Simulation summary

When rhombohedral HgRh₂Ag₄Si (R3m) is calculated with LDA, the ρ is 11.74 g/cm^3, the mean NN distance is 2.558 Å, the unit cell dimension a is 4.427 Å, the c-axis lattice parameter is 21.65 Å and the mean first-shell distance at the Ag site is 2.849 Å.
We ran PBE on luzonite Al₀.₂₅Ga₀.₇₅As and found that its ρ is 4.658 g/cm^3, its mean NN distance is 2.488 Å, its unit cell dimension a is 5.759 Å and its mean distance between the aluminum site and the 4 closest atoms is 2.483 Å.
We ran PBE on orthorhombic InCd₂N (Cmcm) (remark: doubtful) and found that its ρ is 6.975 g/cm^3, its unit cell dimension a is 3.588 Å, its b lattice parameter is 22.06 Å and its c-axis lattice parameter is 4.256 Å.
We ran PBE on orthorhombic Ni₅Pd₂ (Immm) and found that its ρ is 9.775 g/cm^3, its mean NN distance is 2.503 Å, its unit cell dimension a is 2.633 Å, its b lattice parameter is 3.550 Å, its c-axis lattice parameter is 18.40 Å and its mean distance between the palladium site and the 12 closest atoms is 2.628 Å.
When Te (Pm-3m) is calculated with PBE+D3(BJ), the ρ is 6.751 g/cm^3, the mean NN distance is 3.154 Å, the unit cell dimension a is 3.154 Å and the minimum pair distance r_min around Te sites is 3.154 Å. In experiments on Te (metallic, P3121), the density is 6.25 g/cm³ (293 K).
We ran PBEsol on rhombohedral Ni₂InYO₆ (R3) and found that its ρ is 6.696 g/cm^3, its mean NN distance is 1.970 Å, its unit cell dimension a is 5.270 Å, its c-axis lattice parameter is 12.90 Å and its mean distance between the yttrium site and the 6 closest atoms is 2.306 Å.
We ran rev-vdW-DF2 on tetragonal PbSnO₂ (P4/nmm) and found that its ρ is 7.697 g/cm^3, its mean NN distance is 2.279 Å, its unit cell dimension a is 3.928 Å, its c-axis lattice parameter is 10.01 Å and its mean distance between the lead site and the 4 closest atoms is 2.321 Å.
When cubic In₃BaNaP₄ (P-43m) is calculated with PBE, the ρ is 3.878 g/cm^3, the mean NN distance is 2.695 Å, the unit cell dimension a is 6.457 Å and the mean distance between the barium site and the 4 closest atoms is 2.982 Å.
When Co2Ag3Al (P2/m) is calculated with PBEsol, the ρ is 9.220 g/cm^3, the mean NN distance is 2.558 Å, the unit cell dimension a is 4.641 Å, the b lattice parameter is 2.741 Å, the c-axis lattice parameter is 6.717 Å and the cell angle beta (conventional cell) is 99.13 degrees.
When luzonite-type In3GaAs4 (P-43m) is calculated with LDA, the ρ is 5.678 g/cm^3, the mean NN distance is 2.516 Å, the unit cell dimension a is 5.932 Å and the mean distance between the arsenic site and the 4 closest atoms is 2.570 Å.
We ran LDA on orthorhombic VCoO₄ (Cmmm) and found that its ρ is 5.497 g/cm^3, its mean NN distance is 1.842 Å, its unit cell dimension a is 6.109 Å, its b lattice parameter is 6.180 Å, its c-axis lattice parameter is 2.782 Å and its mean distance between the cobalt site and the 6 closest atoms is 1.837 Å.
When hexagonal Ni₆BSi₂ (P-62m) is calculated with PBE, the ρ is 7.481 g/cm^3, the mean NN distance is 2.237 Å, the unit cell dimension a is 6.132 Å, the c-axis lattice parameter is 2.858 Å and the mean first-shell distance at the Ni site is 2.421 Å. Measurements on Ni6BSi2 (P-62m) find a = 6.105, c = 2.895 Å (Fe2P type).
We ran PBEsol on rhombohedral ordered ZnTe₀.₅Se₀.₅ (R-3m) and found that its ρ is 6.828 g/cm^3, its mean NN distance is 2.699 Å, its unit cell dimension a is 3.829 Å, its c-axis lattice parameter is 19.39 Å and its mean distance between the zinc site and the 6 closest atoms is 2.740 Å.
When orthorhombic NbTaSe₅ (Imma) is calculated with PBE, the ρ is 5.490 g/cm^3, the mean NN distance is 2.474 Å, the unit cell dimension a is 5.090 Å, the b lattice parameter is 9.970 Å, the c-axis lattice parameter is 15.94 Å and the mean first-shell distance at the Se site is 2.570 Å.
When pyrochlore Sn₂Bi₂O₇ (-1% uniaxial strain along [001]) is calculated with PBE, the ρ is 8.241 g/cm^3, the mean NN distance is 2.155 Å, the shortest Bi–X distance (X in the first shell) is 2.324 Å, the d_max from Bi to its first coordination shell is 2.619 Å and the average transverse strain is 0.292 %.
When orthorhombic BiNaS₂ (Fdd2) is calculated with PBE, the ρ is 5.011 g/cm^3, the mean NN distance is 2.732 Å, the unit cell dimension a is 8.135 Å, the b lattice parameter is 11.82 Å, the c-axis lattice parameter is 8.162 Å and the minimum pair distance r_min around Bi sites is 2.684 Å.